Simulation summary

Within HISS, a Cd_Sn center in rutile tin dioxide (space group No. 136) (spin-polarized, total moment 3 μB at charge state +1 and 2 μB at charge state 0, not the lowest-energy structure but a metastable one at charge state 0) (remark: such values missed their lab check) is found to have an E_em for electron capture at q = +1 (vertical, if radiative) of 2.50 eV, a vertical photoionization energy for electron emission from charge state 0 of 3.90 eV, a vertical PL energy, valence band hole captured by the defect at q = 0 of 0.15 eV and a vertical optical transition energy for hole ionization at q = +1 of 1.55 eV.
the aqueous cleavage of the Ti-O bond of Ti(OH)3-OTi(OH)3 (a cluster model of TiO2) by HO2⁻ (keeping its O-O bond) (3 further explicit waters, etchant at 1 mol/L, a path on which the metal first binds the new group) was studied in ωB97M-V/SMD//B3LYP-D4 (remark: this method missed its lab check; the metal has fewer neighbors than in many solids, so may react far more easily than its film; the metal may hold too few waters; ωB97M-V's barriers on metals are below measured ones; forms with a further bridge, which can be much lower, were left out), where its effective activation Gibbs energy at 25 °C (maximum rise above the lowest preceding minimum, reactants included) equals 33.6 kJ/mol and its log10 of the Eyring rate constant per bond (s⁻¹) at 25 °C and 1 M etchant equals 6.9.
Within r2SCAN+rVV10, the etch step (*N)2(*NH)SiH + H2O(g) → (*N)(*NH)SiH(OH) + *NH (H2O breaking the Si-N back bond (to *N)) on (0001) face of β-Si3N4 carrying 6.0 Si–H and 6.0 NH per nm² (simulation cell of 1.50 nm²) (remark: not checked against measurements) is found to have an energy of adsorption before reaction (negative = favourable) of -0.42 eV, a product energy relative to the separated reactants of 0.56 eV and a reaction energy at the most favourable site found (product relative to separated reactants) of -0.19 eV.
the gas-phase reaction BBr3 + CH3CH(CH3)OH → BBr2OCH(CH3)2 + HBr was studied in ωB97X-D3(BJ), where its d(B–O) of the new bond in the first product equals 1.33 Å, its B–O Mayer bond order in the first product (new bond) equals 1.54, its first product's Hirshfeld charge on boron equals 0.17 e, its new H–Br bond length in the second product equals 1.42 Å and its MBO of the newly formed H–Br bond in product 2 equals 0.99.
Within r2SCAN+rVV10//rev-vdW-DF2, the reaction RuCp2* → Ru(Cp)* + (Cp)* on Ru(0001) precovered with 10.1 O per nm² (in-plane cell area 1.59 nm²) (remark: the same calculation in rev-vdW-DF2 missed its lab check on clean surfaces' barriers; DFT didn't follow the whole path) is found to have an activation energy from the adsorbed reactant of 2.19 eV.
Within PBE0-D3(BJ)/SMD//B3LYP-D4, the aqueous cleavage of the Si-C bond of Si(OH)2F-CH3 (a cluster model of a low-k organosilicate) by NH2O⁻ (3 further explicit waters, etchant at 1 mol/L, associative path) (remark: this method missed its lab check) is found to have a ΔG of the product complex vs. separated reactants (25 °C) of -96.7 kJ/mol.
a tetragonal P4mm PbZr0.5Ti0.5O3(001) slab between two Co-terminated CoAl(001) contacts held at the same potential (16 cation planes thick, ending in (Zr,Ti)O2 below and PbO above, ordered alloy, CsCl-type CoAl strained to fit the film, abrupt single-domain model, polarized away from the top interface, at the interface that the polarization points toward) was studied in r2SCAN+rVV10 (remark: not checked against measurements), where its 2D density of Ti(film)···Al(electrode) close contacts equals 3.1 per nm², its minimum distance between Ti in the film and Al in the electrode equals 3.02 Å and its average contact length d_avg from titanium in the film to aluminum in the electrode equals 3.02 Å.
N on O's site in Si2N2O (space group Cmc21) (net spin 1 μB at charge 0 and 0 μB at charge -1) was studied in r2SCAN (remark: such energies were too low in their lab check), where its E_em for electron capture at q = 0 (vertical, if radiative) equals 3.09 eV, its vertical photoionization energy for electron emission from charge state -1 equals 5.06 eV, its vertical PL energy, valence band hole captured by the defect at q = -1 equals 0.57 eV and its vertical optical transition energy for hole ionization at q = 0 equals 2.54 eV.
Within HSE06, Cr on B's site in cubic BAs (space group F-43m) (net spin 2 μB at charge +1 and 3 μB at charge 0) (remark: may be a broken-symmetry spin state) is found to have a donor level (+/0) above E_v of 0.30 eV and a donor level (+/0) below E_c of 1.53 eV.
Within ωB97M-V/SMD//B3LYP-D4, the aqueous peroxyacetic-acid/HF oxidation of the Ge-Si bond in GeH(SiH3)(OH)-SiH3 (a SiGe cluster model) (stepwise oxidation mechanism, with 3 additional explicit waters, etchant as a preformed complex at 1 M) (remark: this method missed its lab check; ωB97M-V's barriers for Ge and SiGe are far above those from measured etch rates) is found to have an effective activation Gibbs energy at 25 °C (maximum rise above the lowest preceding minimum, reactants included) of 81.1 kJ/mol and a log10 of the pseudo-first-order Eyring rate constant per bond in s⁻¹ at 25 °C and 1 mol/L preassociated etchant of -1.4.
the transition state for diffusion of P into the Al-terminated RuAl(100) surface (1.4 P atoms/nm², between its most stable site on the surface and that 2.15 to 4.3 Å deep) was studied in rev-vdW-DF2 (remark: the saddle leads to a state with a displaced host atom), where its maximum relaxation distance of any host atom equals 1.01 Å and its deformation energy E_def of the host lattice equals 4.03 eV.
One impact of a neutral 35 eV Ar atom on Si0.5Ge0.5(100)-(2×1), with one Cl on each dimer atom (incident along the normal, aimed at a point 0.1 Å from the highest atom, which is Cl, on a line that passes 0.10 Å from Cl 2.0 Å above the top and 0.75 Å from Ge at the top, slab at 0 K, depths below the host's highest atom, negative above it) was studied in r2SCAN molecular dynamics (remark: one trajectory, not a mean), where its kinetic energy of the impinging particle at a simulation time of 1 fs equals 35.01 eV, its kinetic energy of the impinging particle at a simulation time of 6 fs equals 34.93 eV, its kinetic energy of the impinging particle at a simulation time of 11 fs equals 33.94 eV, its kinetic energy of the impinging particle at a simulation time of 16.2 fs equals 27.34 eV, its kinetic energy of the impinging particle at a simulation time of 21.4 fs equals 9.86 eV and its kinetic energy of the impinging particle at a simulation time of 25.9 fs equals 1.00 eV.
Within r2SCAN+rVV10, the ligand transfer F* + Sn(acac)2 → acac* + SnF(acac), which hands acac to a top Sc atom (originally bonded to 5 F) on fivefold site of ScF3(100) (surface area of 1.62 nm² per cell) (remark: the product has a lower form) is found to have a ZPE correction to the reaction energy (separated reactants → separated products) of 0.01 eV.
Within HSE06 on r2SCAN geometries, a Zn atom (bonded to 4 O; 3.90 Å from the defect) at an O vacancy with one H 2.9 Å away (charge -1; as H on metal; the missing O was bonded to 1 Ga and 3 Zn; the metals nearest to the vacant site are Zn at 1.7 Å, Ga at 1.7 Å, Zn at 1.7 Å, Zn at 2.6 Å and Zn at 2.9 Å) in amorphous phase of In-Ga-Zn-O with 1:3:6 cation stoichiometry (remark: such values missed their lab check; a learned potential made the glass; metals trap two of the electrons, and in HSE06 such forms are almost never as stable as charge +1; the sign means little, as η is near 1) is found to have a C_Q (e²qQ/h) of ⁶⁷Zn of 18.1 MHz.
A Fe_i center in monoclinic hafnium oxide (total magnetization (μB): 4 for q = +2, 3 for q = +1) was studied in DD-r2SCAN (remark: such barriers missed their lab check, and real ones can be far lower), where its classical electron trapping barrier from configuration-coordinate potential energy curves, defect charge +2 before capture equals 0.69 eV and its non-radiative electron-capture barrier by Marcus theory, starting from charge state +2 equals 0.60 eV.
AlAs (F-43m) at a substitutional Se doping level of 3.4×10²⁰ cm⁻³ (As-site dopant fraction x = 1.56%) (periodically doped with neutral impurities, r2SCAN cell parameters from before doping, excluding SOC) was studied in HSE06 on r2SCAN geometries (remark: this method missed its lab check), where its calculated electron-induced band gap change in the pristine host (jellium model, equal carrier density) equals -0.023 eV, its optical mass m_opt with the donors replaced by host atoms and jellium at the same free-electron count equals 0.362 m_0 and its unscreened Drude plasma energy with the dopants replaced by jellium at the same free-electron density equals 1.14 eV.
Within HSE06-D3(BJ)//r2SCAN+rVV10, the reaction Zr* + 4 F* + 3 Htfac(g) → Zr vacancy + ZrF(tfac)3(g) + 3 HF(g) (tfac = trifluoroacetylacetonate) at a top Zr atom (originally bonded to 6 F; already out on the surface, 6.4 Å from its lattice site) on fluorinated monoclinic ZrO2(-111), with 18.0 F per nm² (in a rebuilt form of the surface, 1.33 nm² cell) (remark: r2SCAN+rVV10 missed its lab check on which materials etch; the surface has many rebuilt forms, and lower ones may exist; the surface is metastable, as it has a lower form) is found to have an overall reaction energy per atom removed of 2.21 eV.
Within r2SCAN+rVV10, one Ar atom on free-standing graphene with a trivacancy (remark: r2SCAN+rVV10 missed its lab check on the few such cases measured; assumes that the spin changes freely) is found to have an energy difference between the permeation transition state and the physisorbed state of 4.82 eV.
Within PBEsol, substitutional Si (Pt site) at the 1/2⟨110⟩ dislocation of 60° character in platinum (space group No. 225) (b = 1/2⟨110⟩, ξ ∥ ⟨110⟩, (111) glide plane, defect repeated periodically every 8.3 Å along the line) is found to have a nearest-neighbor distance of Si at the dislocation core of 2.31 Å, a Löwdin atomic charge of Si at the dislocation core of -0.11 e, a distance from the dislocation core center to the most stable site of 2.6 Å and a Voronoi excess volume of its most favourable core site before segregation of 7.7 %.
The (P_Te + Ag_Cd) complex in zinc-blende cadmium telluride (space group No. 216) (Cs geometry, charge q = +2) was studied in HSE06 at r2SCAN's lattice (remark: the structure may be metastable in r2SCAN), where its P-Ag bond distance at the defect in the 64-site cell with one k-point equals 2.345 Å.
gaseous RhCl(NH2) (name: amidochlororhodium) was studied in G0W0@ωB97X-D3(BJ)//ωB97X-D3(BJ) (remark: not checked against measurements; a ground state's spin is unsure), where its electron binding energy of occupied level 1, numbered downward from the highest with degenerate levels taken together equals 9.0 eV, its electron binding energy of occupied level 2, numbered downward from the highest with degenerate levels taken together equals 9.1 eV, its electron binding energy of occupied level 3, numbered downward from the highest with degenerate levels taken together equals 9.4 eV, its electron binding energy of occupied level 4, numbered downward from the highest with degenerate levels taken together equals 9.6 eV, its electron binding energy of occupied level 5, numbered downward from the highest with degenerate levels taken together equals 9.8 eV and its electron binding energy of occupied level 6, numbered downward from the highest with degenerate levels taken together equals 10.2 eV.
Within RPBE//rev-vdW-DF2, the reaction SiH4* → SiH3* + H* on Rh(111) precovered with 11.9 F per nm² (1.01 nm² cell) is found to have an energy of the activated complex relative to the reactant in the gas phase of 1.11 eV.
C on N's site next to C on N's site in wurtzite AlN (space group P63mc) (charge +4, Cs symmetry, local vibrational mode: the only one, mainly a stretch of C-C) was studied in r2SCAN, where its fraction of the mode's kinetic energy on the other of the two defect C atoms equals 0.51, its proportion of the vibrational mode's kinetic energy carried by one atom of the defect's carbon pair equals 0.49 and its polar angle θ of the displacement relative to c (other C of the two in the defect) equals 37 deg.
Within PBEsol on r2SCAN+rVV10 geometries, a slab model of the monoclinic ZrO2 (-111) surface (P21/c, free-standing, 6 cation layers) (bare, doped with 2 N for O and 1 O vacancy per 44 Å² cell, dopants in the second cation layer) (remark: not checked against measurements; includes a move of the O vacancy to the surface) is found to have a N solution energy E_sol (NH3 as source, H2O as by-product) of 2.446 eV per N and a doping-induced change in the vacuum level difference (dopant-side surface minus opposite surface) of -0.43 eV.